First-principles data

hcp elemental lithium | WC (remark: doubtful) | Fermi-surface average of v_F 7.911 10⁵ m/s
zirconium(III) nitride (space group P63/mmc, No. 194) | AM05 (remark: doubtful) | Fermi-surface average of v_F 4.818 10⁵ m/s
Co3Cu (space group Cmmm, No. 65) | WC (remark: doubtful) | Fermi-surface average of v_F 2.759 10⁵ m/s
NbAg (space group P4/mmm), on the lattice of NbRu | rSCAN (remark: doubtful) | Fermi-surface average of v_F 3.785 10⁵ m/s
L12 Ni3Pt | PBEsol (remark: doubtful) | Fermi-surface average of v_F 2.354 10⁵ m/s
FePtNi2 (space group Pmmm, No. 47) | LDA | Fermi-surface average of v_F 2.506 10⁵ m/s | spin polarization ratio near the Fermi energy -40.51 % | maximum local spin moment 2.645 μB
TaWN2 (space group P4/mmm, No. 123), on the lattice of TaNbN2 | revTPSS (remark: doubtful) | Fermi-surface average of v_F 6.361 10⁵ m/s
HgZn2Sn (space group F-43m, No. 216), at 3 GPa | PBEsol | Fermi-surface average of v_F 11.72 10⁵ m/s
simple cubic elemental antimony | PBE | Fermi-surface average of v_F 15.94 10⁵ m/s
palladium monogermanide (space group P63/mmc, No. 194) | PBEsol (remark: doubtful) | Fermi-surface average of v_F 6.578 10⁵ m/s
Ag3Au (space group Pm-3m), on the lattice of Ag3In | optB88-vdW (remark: doubtful) | Fermi-surface average of v_F 10.10 10⁵ m/s
α-titanium, +1.5% uniaxial strain along [1-100], other dimensions held | LDA (remark: doubtful) | Fermi-surface average of v_F 2.533 10⁵ m/s
ScIn3 (space group Pm-3m, No. 221), on the lattice of LaIn3 | PBEsol | Fermi-surface average of v_F 6.117 10⁵ m/s | G_VRH 10.20 GPa | Young's modulus (Voigt–Reuss–Hill average) 27.13 GPa | stiffness matrix element C11 45.67 GPa | stiffness matrix element C12 17.08 GPa | stiffness matrix element C44 8.11 GPa
GeSe2 (space group P-3m1), on the lattice of TiSe2 | LDA (remark: doubtful) | Fermi-surface average of v_F 4.507 10⁵ m/s
HfVCSi (space group R3m, No. 160), at 5 GPa | PBEsol | Fermi-surface average of v_F 2.887 10⁵ m/s | spin polarization ratio near the Fermi energy 0.85 % | maximum local spin moment 0.304 μB
TaNbP2 (space group P3m1, No. 156) | WC | Fermi-surface average of v_F 2.228 10⁵ m/s